DFT-r2SCAN gives Hf3ZrTe3S2Se3 [Cm] (remark: doubtful: it includes the strain energy of another functional's geometry) a formation energy per atom of -1.4 eV per atom.
MACE-MPA-0+D3(BJ) (machine-learned potential) predicts that the (100) surface of InGaP2 [Pmn21] (4.0 Å film) has an E_surf of 0.7 J m⁻².
DFT-PBE predicts that In2NP [P3m1] has an a-axis length of 3.868 Å, a c lattice constant of 6.443 Å, a density of 5.462 g/cm3, an avg. NN distance rNN of 2.291 Å and a shortest interatomic distance d_min of 2.185 Å.
PET-MAD-S 1.6 (machine-learned potential) predicts that a (11-20)-oriented surface of Cd5SSe2Te2 [R3m] (6.7 Å film) has an E_surf of 0.3 J m⁻².
r2SCAN+D3(BJ) gives a 2D sheet of WSTe [R3m] (2 layers) (remark: doubtful) an E_vac − E_CBM of 3.1 eV.
DFT-PBEsol predicts that Sb on the S site (site 4 of 4) in 8H-ZnS (1 in 24) (remark: doubtful: the moment doesn't fit the electron count, so bands are partly filled on this k-mesh) has a total spin moment per cell of 0.751 μ_B and a maximum local spin moment of 0.168 μ_B.
Experiment gives Fe (Im-3m) a mean surface energy of 2.1 J/m² (generally measured just below the melting point). MACE-MPA-0 (machine-learned potential) gives a (001)-oriented surface of Fe [Fm-3m] (8.5 Å film) an E_surf of 2.3 J m⁻².
PW91 gives Li2TaSbO6 [R-3] (remark: doubtful: it includes the strain energy of another functional's geometry) a formation energy per atom of -2.1 eV per atom.